DFT results

We ran r2SCAN on ordered Ga0.2Al0.8N in I4/m and found that its electron effective mass m* is 0.47 m_0.
When Na2MgZrSe4 in P2/m is calculated with vdW-DF-cx (remark: doubtful), the electron effective mass m* is 0.46 m_0.
When Na6Ga2As3P in Cm is calculated with PBEsol, the electron effective mass m* is 0.10 m_0.
When CaHgO2 in P6_3/mmc is calculated with r2SCAN+D3(BJ)-ATM, the electron effective mass m* is 0.59 m_0.
We ran SCAN+rVV10 on In2Ga3P3O3 in Pmm2 and found that its electron effective mass m* is 0.18 m_0.
We ran r2SCAN on La3YB4S12 in Pm and found that its electron effective mass m* is 2.02 m_0.
We ran r2SCAN on GaAl4As2N3 in C2 and found that its electron effective mass m* is 0.33 m_0.
When Ag2GeSiS4 in Fmm2 is calculated with rMS-RPBEl, the electron effective mass m* is 0.43 m_0.
We ran r2SCAN on Tl2MoO2S2 in C2/c and found that its electron effective mass m* is 1.66 m_0.
When ordered AlP0.4Sb0.6 in I-4m2 is calculated with TASK, the electron effective mass m* is 0.31 m_0.
We ran rev-vdW-DF2 on AsSeCl in P2_1/m and found that its electron effective mass m* is 0.29 m_0.
When SrLiAs in P-6m2 is calculated with r2SCAN, the electron effective mass m* is 0.78 m_0.
We ran WC on HfGeSi2O8 in Immm and found that its electron effective mass m* is 0.35 m_0.
When TlRbHgTe in F-43m is calculated with TASK, the electron effective mass m* is 0.52 m_0.
We ran MS2 on BSi2As in I-42d and found that its electron effective mass m* is 0.29 m_0.
We ran r2SCAN+D3(BJ) on MgZn4S4Se in R3m and found that its electron effective mass m* is 0.20 m_0.
When Lu4O4H3F in Pm is calculated with PBEsol (remark: doubtful), the electron effective mass m* is 1.48 m_0.
When CsRbO in F-43m is calculated with r2SCAN, the electron effective mass m* is 0.36 m_0.
When AgCuAl2Se4 in I-4 is calculated with PBEsol, the electron effective mass m* is 0.11 m_0.
We ran HSE06 on Ba4SbI2Cl3 in Cm and found that its electron effective mass m* is 0.50 m_0.
When Zn2HfO4 in Imma is calculated with PBEsol, the electron effective mass m* is 0.30 m_0.
When CsNaMg2As2 in P4mm is calculated with r2SCAN+D4, the electron effective mass m* is 0.18 m_0.
We ran r2SCAN on KGeO6I in P312 and found that its electron effective mass m* is 0.63 m_0.
When Ag3WO3F3 in R3 is calculated with PBEsol, the electron effective mass m* is 0.64 m_0.
When TiSi2C3 in Imm2 is calculated with HSE06, the electron effective mass m* is 0.36 m_0.
When In2Ga3P3Te2Se in Pmm2 is calculated with r2SCAN (remark: doubtful), the electron effective mass m* is 0.13 m_0.
When ScGeTe3 in P-31m is calculated with r2SCAN+rVV10, the electron effective mass m* is 0.50 m_0.
When YSAt in P21/m is calculated with HSE06, the electron effective mass m* is 1.12 m_0.
When HfTeHBr in R3m is calculated with vdW-DF3-opt1, the electron effective mass m* is 0.48 m_0.
When Y2MoO6 in I-42m is calculated with TM, the electron effective mass m* is 2.66 m_0.
We ran TM on Ba3SSe2 in Immm (remark: doubtful) and found that its electron effective mass m* is 0.42 m_0.
We ran HISS on Mg3Zn3S2Te4 in P1 and found that its electron effective mass m* is 0.20 m_0.